Calculated properties

* a-InGaZnO4 model prepared by cooling at 3 K/ps, Zn atom (neighbours O at 1.92, 1.97, 2.01 and 2.12 Å; nearest metal Ga at 2.80 Å; 1.83 Å from the defect) at an O vacancy (charge +1; the missing O was bonded to 1 In, 1 Ga and 1 Zn; nearest metals Ga at 1.6 Å, Zn at 1.8 Å, In at 2.0 Å, Zn at 3.4 Å and In at 3.4 Å): r²SCAN (remark: a learned potential made the glass; this form is never the stable one in HSE06) Ns↑ − Ns↓ in the atom's PAW sphere 0.006 electrons, atomic p spin population (PAW sphere) 0.005 electrons, spin-up minus spin-down d occupation in the atom's PAW sphere 0.005 electrons
* a-In–Ga–Zn–O with cation ratio In:Ga:Zn = 10:1:1, In atom (neighbours O at 2.09, 2.10, 2.13, 2.26 and 2.27 Å; nearest metal In at 3.23 Å; 2.27 Å from the defect) at an O vacancy (charge +1; the missing O was bonded to 3 In; nearest metals In at 2.0 Å, In at 2.2 Å, In at 2.3 Å, In at 3.1 Å and In at 3.6 Å): HSE06 on r2SCAN geometries (remark: a learned potential made the glass; it may ionize in a larger cell; this form is never the stable one in HSE06) Ns↑ − Ns↓ in the atom's PAW sphere 0.012 electrons, atomic p spin population (PAW sphere) 0.010 electrons, spin-up minus spin-down d occupation in the atom's PAW sphere 0.004 electrons
* amorphous Ga-Zn oxide (Ga:Zn = 1:2), O atom (neighbours Zn at 1.90 Å (which has 3 O), Zn at 1.97 Å (4 O), Ga at 2.07 Å (4 O), Zn at 2.11 Å (4 O); 2.58 Å from the defect) at an O vacancy (charge +1; the missing O was bonded to 1 Ga and 3 Zn; nearest metals Ga at 2.0 Å, Zn at 2.1 Å, Zn at 2.3 Å, Zn at 2.4 Å and Zn at 3.5 Å): HSE06 on r2SCAN geometries (remark: a learned potential made the glass; this form is never the stable one in HSE06) Ns↑ − Ns↓ in the atom's PAW sphere 0.011 electrons, atomic p spin population (PAW sphere) 0.045 electrons
* amorphous In2O3, O atom (neighbours In at 2.16 Å (which has 5 O), In at 2.19 Å (5 O), In at 2.19 Å (3 O), In at 2.29 Å (5 O); 3.61 Å from the defect) at an O vacancy holding one H (charge 0; as H on metal; the missing O was bonded to 3 In; nearest metals In at 2.1 Å, In at 2.5 Å, In at 2.5 Å, In at 3.3 Å and In at 3.6 Å): r²SCAN (remark: a learned potential made the glass; it may ionize in a larger cell; this form is never the stable one in HSE06) Ns↑ − Ns↓ in the atom's PAW sphere 0.006 electrons, atomic p spin population (PAW sphere) 0.041 electrons
* amorphous In-Zn oxide (In:Zn = 1:3), In atom (neighbours O at 2.19, 2.19, 2.20, 2.21, 2.29 and 2.30 Å; nearest metal Zn at 2.85 Å; 3.41 Å from the defect) at interstitial H (charge 0; as H on metal; nearest metals Zn at 1.9 Å, Zn at 2.2 Å, Zn at 2.7 Å, Zn at 2.7 Å and Zn at 2.9 Å): r²SCAN (remark: a learned potential made the glass; this form is never the stable one in HSE06) Ns↑ − Ns↓ in the atom's PAW sphere -0.002 electrons, atomic p spin population (PAW sphere) -0.001 electrons, spin-up minus spin-down d occupation in the atom's PAW sphere 0.000 electrons
* amorphous Ga-Zn-O with Ga:Zn = 5:1, Ga atom (neighbours O at 1.82, 1.87, 1.92 and 1.98 Å; nearest metal Ga at 2.84 Å; 1.67 Å from the defect) at an O vacancy (charge +1; the missing O was bonded to 3 Ga; nearest metals Ga at 1.7 Å, Ga at 1.7 Å, Ga at 1.9 Å, Ga at 3.2 Å and Zn at 3.3 Å): LAK on r2SCAN geometries (remark: a learned potential made the glass; this form is never the stable one in HSE06) Ns↑ − Ns↓ in the atom's PAW sphere 0.029 electrons, atomic p spin population (PAW sphere) 0.029 electrons, spin-up minus spin-down d occupation in the atom's PAW sphere 0.012 electrons
* a-In–Ga–Zn–O with cation ratio In:Ga:Zn = 1:2:1, H atom (neighbours In at 1.79 Å (which has 5 O), Ga at 2.02 Å (5 O), Zn at 2.04 Å (4 O); nearest O at 2.37 and 2.41 Å) at an O vacancy holding one H (charge 0; as H on metal; the missing O was bonded to 1 In and 2 Ga; nearest metals In at 1.5 Å, Ga at 1.8 Å, Zn at 2.3 Å, Ga at 2.8 Å and Zn at 3.7 Å): LAK on r2SCAN geometries (remark: a learned potential made the glass; this form is never the stable one in HSE06) Ns↑ − Ns↓ in the atom's PAW sphere 0.005 electrons
* amorphous In-Zn oxide (In:Zn = 5:1), In atom (neighbours O at 2.05, 2.23, 2.27 and 2.30 Å; nearest metal In at 3.10 Å; 1.74 Å from the defect) with the most spin in its sphere at an O vacancy (charge +1; the missing O was bonded to 3 In and 1 Zn; nearest metals In at 1.7 Å, Zn at 2.4 Å, In at 2.7 Å, In at 2.9 Å and In at 2.9 Å): r²SCAN (remark: a learned potential made the glass; it may ionize in a larger cell; this form is never the stable one in HSE06) Ns↑ − Ns↓ in the atom's PAW sphere 0.123 electrons, atomic p spin population (PAW sphere) 0.049 electrons, spin-up minus spin-down d occupation in the atom's PAW sphere 0.000 electrons